Simulation summary

Co(0001) (clean surface), surface Co atom (bonded to 9 Co, and to Hf of the adsorbate; 0.1 Å below the adsorbate-free surface's top heavy atom) beside the adsorbed product of the step HfCl4 → HfCl3* + Cl*, adsorption density 1.19 nm⁻² | PBEsol ΔSCF on r²SCAN+rVV10 geometries (remark: its lab check passed, but had no case like this; the product may have lower forms; about the mean of a spin-split line) | binding energy offset of the cobalt 2p3/2 photoemission peak from the substrate's own peak: 0.05 eV
adsorbate-free CoSi<sub>2</sub>(111) cut to expose an intact Si-Co-Si sandwich layer, Co atom (bonded to 7 C, and to Si of the surface) of intact adsorbed CoCp(CO)2, adsorption density 0.91 nm⁻² | RPBE ΔSCF on r²SCAN+rVV10 geometries (remark: its lab check passed, but had no case like this; partly dissociated, with a bond stretched by over 18%; less sure for a transition metal in a compound) | binding energy offset of the cobalt 2p3/2 photoemission peak from the substrate's own peak: 0.98 eV